lanthanum ditelluride(100) surface (P4/nmm), LaTe2-terminated, with LaTe2 beneath
functional: r2SCAN+rVV10
outer atoms move out from slab middle (La): -0.33 Å

cupromolybdite (Cu3Mo2O9), (001) slab, O-terminated, with O and Mo beneath
functional: r2SCAN
outer atoms move out from slab middle (O): -0.06 Å

SrAu3Al2(101) surface (Pnma), Sr-terminated, with 2 Au beneath
functional: r2SCAN
outer atoms move out from slab middle (Sr): -0.33 Å

Tm2Cu2In (P4/mbm), (110) surface, ending in half a plane of In over Tm
functional: r2SCAN
outer atoms move out from slab middle (In): -0.17 Å